Simulation summary

Q: What does PBEsol on HSE06 geometries give for tin replacing hafnium adjacent to scandium replacing hafnium in m-hafnium(IV) oxide (charge 0, spin 1/2, about C1 symmetry, nucleus: Sc with 7 O at 2.05 to 2.34 Å, part of the defect, 2.19 Å from the atom with the most spin)?
A: The N↑ − N↓ in the atom's Voronoi cell is -0.009 electrons.

Task: estimate the r²SCAN on HSE06 geometries result for yttrium replacing zirconium adjacent to carbon replacing oxygen in ordered Hf0.5Zr0.5O2 in Pc (polar orthorhombic phase, Hf and Zr in alternate (001) planes, charge 0, spin 1/2, on the O site with 2 Hf and 1 Zr at a mean 2.11 Å, about C1 symmetry, nucleus: Hf with 6 O at 2.09 to 2.38 Å and 1 C at 2.21 Å, 2.21 Å from the atom with the most spin) (remark: this charge is never the stable one).
Answer: N↑ − N↓ in the atom's Voronoi cell 0.063 electrons

Q: What does PBEsol on HSE06 geometries give for phosphorus replacing germanium adjacent to aluminum replacing germanium in α-quartz germanium(IV) oxide (charge +1, spin 1/2, about C1 symmetry, nucleus: Al with 4 O at 1.69 to 1.85 Å, part of the defect, 1.85 Å from the atom with the most spin) (remark: HSE06, which gave the structure, may spread the hole too far)?
A: The N↑ − N↓ in the atom's Voronoi cell is -0.010 electrons.

Task: estimate the PBEsol on HSE06 geometries result for Si on C's site in 3C-SiC in F-43m (3C polytype, charge +1, spin 1/2, about Cs symmetry, nucleus: Si with 3 C at 1.86 to 1.88 Å and 1 Si at 2.16 Å, 2.16 Å from the atom with the most spin, mean of 2 alike).
Answer: N↑ − N↓ in the atom's Voronoi cell 0.016 electrons